Simulation summary

When a (110) slab of tin diselenide (SnSe2) in I-42d, No. 122 (slab thickness = 17.8 Å) is calculated with PBE, the mean nearest-neighbour (NN) spacing is 2.537 Å, the extent of the slab's atomic coordinates along the surface normal is 17.75 Å and the closest atom–atom distance is 2.358 Å.
When the neutral Mg vacancy (V_Mg) (next to 4 Te) in Mg3SeTe2 in I-4m2, No. 119 (periodic cell with 30 atoms) is calculated with HSE06@PBE, the calculated largest energy gap near the Fermi level is 2.014 eV, the calculated electronic gap between occupied and empty levels is 0.658 eV, the total magnetization of the cell is 2 μB and the largest single-site spin moment (m_max) is 0.166 μB.
We ran PBE on the (11-20) surface of HgZnSe2 in P3m1 (4.1 Å film) and found that its ionisation energy is 5.70 eV.
When ZrTaW2Si8 in C222, No. 21 is calculated with PET-MAD-S 1.6 (machine-learned potential), the volume is 14.2 A^3/atom.